Calculated properties

Crystal; Space group; Case; Functional; Remark; Result
α-Al2O3(0001) (hydroxylated, bridging OH: 15.3 nm⁻²); -; "band of the C-H stretch of CH bonded to two C and Hf (the lower in wavenumber of 2 such; one mode per cell) at the reacting site after the step O-H* + Hf(MeCp)2Me(OMe) → O-Hf(MeCp)2(OMe)* + CH4, cell covering 1.4 square nanometres"; r2SCAN+rVV10; the product may have lower forms; "mean length of the stretching bonds 1.089 Å; Cartesian force constant between the bond's two atoms (along the bond) 31.0 eV/Å²"
IGZO; P2/m, No. 10; N_{O}–N_{O} pair, Ga and Zn ordered in rows, charge +3, C1 symmetry, local vibrational mode: the only one found about its light atoms, mainly a stretch of N-N; r²SCAN; "its lab check passed, but had no case like this; further local modes may be missing"; "harmonic wavenumber 1884 cm-1; harmonic wavenumber (¹⁵N in place of ¹⁴N at both of the defect's N) 1820 cm-1"
an isolated pair of neutral Cr and Nb atoms; -; lowest electronic state found, positive if the Nb end is positive; scalar-relativistic r2SCAN; -; "dipole moment (0.25 Å apart) 4.59 D; dipole moment (0.3 Å apart) 2.40 D; dipole moment (0.35 Å apart) 1.96 D; dipole moment (0.4 Å apart) 1.17 D; dipole moment (0.45 Å apart) -1.00 D; dipole moment (0.5 Å apart) -2.48 D"
cubic strontium titanate; -; B_{O}; DD-RSH-CAM; "a charge may not be stable; a further charge may be stable"; "highest stable charge 5 e; lowest stable charge -3 e"
V_O with H and F added, near the amorphous HfO2/amorphous InGaZn4O7 interface; -; depth in a-HfO2 = 0.2 Å, relative to interface 1; HISS; "one site in one model; not checked against measurements"; binding energy (positive if bound) relative to a free H atom and a free F atom (charge 0 before and after) 8.89 eV
Bi dissolved interstitially in low-k organosilicate glass (SiCOH) with two CH3 groups for every three Si; -; total cell charge 0, mean over cells of the lowest-energy site; r2SCAN+rVV10 on r2SCAN geometries; "not checked against measurements; the glass is a bond-switching model"; "solution energy (against bulk Bi) 2.22 eV; solution energy (against a free Bi atom) -0.32 eV"
S_Ni defect 1.7 Å beneath the Ni/Si-terminated (111) surface of NiSi; -; cell edges b₀ < a₀ < c₀, S sits off the site in the optimized structure; r2SCAN+rVV10 on rescaled rev-vdW-DF2 geometries; "the same calculation in rev-vdW-DF2 missed its lab check on pure metals; a host atom moved far off its site; metastable, as the impurity lies lower away from the site"; "substitution energy (S taken from gaseous H2S minus H2, Ni returned to ferromagnetic solid Ni) 1.65 eV; segregation energy (from the like site 4.0 Å deep, negative if this site is favored) -1.57 eV"
bare W(110); -; "ZrCl4 adsorbed on a full inhibitor layer of butanethiol (bound by BuSH → C4H9* + S* + ½ H2; 2.7 per nm²), less one molecule per cell,, 1.48 nm² cell"; transition-state theory on optB88-vdW//r2SCAN+rVV10; "not checked against measurements; with estimated vibrations"; "Arrhenius activation energy of molecular desorption (250 °C) 2.23 eV; log10 of the rate constant of molecular desorption in s⁻¹ (150 °C) -8.9; log10 of the rate constant of molecular desorption in s⁻¹ (250 °C) -3.8; log10 of the rate constant of molecular desorption in s⁻¹ (350 °C) -0.4"
α-cristobalite SiO2(101) with 4.9 single silanols per nm²; -; "surface Si atom (bonded to 3 O, and to Al of the adsorbate; 1.7 Å below the adsorbate-free surface's top heavy atom) beside reacted AlCl (turned into AlClHO (with OH from the slab, on O and Si)), coverage 0.61 per nm²"; HSE06 ΔSCF on r2SCAN+rVV10 geometries; "its lab check passed, but had no case like this; other products may be lower"; "core-level Si 2p3/2 binding energy (from the vacuum level of the adsorbate-free surface, calibrated to one measured line) 107.54 eV; core-level Si 2p3/2 binding-energy shift (relative to the substrate's own line) -1.15 eV"
an O vacancy in a stack of amorphous Al2O3 between TaN(001) electrodes; -; 7.1 Å from the electrode's outer plane at interface 1, in the amorphous Al2O3, at a site bonded to 3 Al, 8.0×10¹³ per cm²; LAK; one site in one model; charge state at the electrode's Fermi level 0.00 e
antipolar Pbca-Hf0.5Zr0.5O2 with 6.25% of the host cations replaced by silicon; -; film constrained in plane to the (111) net of the polar phase, biaxially strained by -3%, own lowest-energy orientation, alloy modeled by one Hf15Zr15Si2O64 SQS; r2SCAN+rVV10; not checked against measurements; "shortest edge of the pseudocubic cell 4.955 Å; middle edge of the pseudocubic cell 5.010 Å; longest edge of the pseudocubic cell 5.163 Å"
Mo(110) surface reaction step Zn(C2H5)2F(s) + MoF5(s) → Mo(C2H5)F5(s) + Zn(C2H5)F(s), with (s) denoting an adsorbed surface species; -; -; harmonic transition-state theory on RPBE//rev-vdW-DF2; "a bond is so stretched that an adsorbate may be little more than its pieces; the barrier may be far too high, as the path may not begin at the reactant's lowest pose; only an estimate, as no saddle converged; a reactant or product has no intact minimum"; "log10 of the forward rate constant in s⁻¹ (200 °C, per site at unit coverages) -0.1; log10 of the forward rate constant in s⁻¹ (300 °C, per site at unit coverages) 2.1; log10 of the forward rate constant in s⁻¹ (400 °C, per site at unit coverages) 3.7"
MeCpH adsorbed on Pt(111); -; MeCpH: 1-methylcyclopentadiene; detailed balance with unit sticking on optB88-vdW//rev-vdW-DF2; the same calculation in rev-vdW-DF2 missed its lab check on binding energies; "log10 of the desorption rate constant in s⁻¹ (200 °C) -4.9; log10 of the desorption rate constant in s⁻¹ (300 °C) -0.7; log10 of the desorption rate constant in s⁻¹ (400 °C) 2.2"
β-silicon nitride; -; As_{Si}, direction-averaged, q = +1, n_def = 1e20 cm⁻³, carrier-phonon scattering not included; PBEsol (partly with r2SCAN force constants) + T-matrix and Boltzmann transport; "the same calculation in r2SCAN missed its lab check on dopants that give free carriers; the defect's scattering is probably a little low; this method makes the pure crystal's conductivity far too high"; added thermal resistivity at 300 K 4.4 m K/kW
bare RuAl(110); -; "surface Ru atom (bonded to 6 Al and 4 Ru, and to F of the adsorbate; level with the adsorbate-free surface's top heavy atom) beside intact adsorbed MoF6, coverage 1.00 per nm²"; PBEsol ΔSCF on r2SCAN+rVV10 geometries; "its lab check passed, but had no case like this; partly dissociated, with a bond stretched by over 18%; its calibration, in a metal, may not carry over; at best metastable, as a reacted form is lower"; core-level Ru 3d5/2 binding energy (from the Fermi level, calibrated to one measured line) 278.66 eV
a-In–Ga–Zn–O with cation ratio In:Ga:Zn = 10:1:1; -; "H atom (of a hydroxyl; nearest O at 0.984 and 1.75 Å; its O has In at 2.07 Å (which has 6 O), In at 2.26 Å (6 O)) at interstitial H (charge +1; as a hydroxyl; nearest metals Ga at 2.4 Å, In at 2.6 Å, In at 2.9 Å, In at 3.1 Å and In at 3.3 Å)"; HSE06 on r2SCAN geometries; "such values missed their lab check, which had only other elements; a learned potential made the glass; includes a lasting rearrangement of the glass"; "quadrupole coupling C_Q of ²H 0.234 MHz; field-gradient asymmetry η 0.09"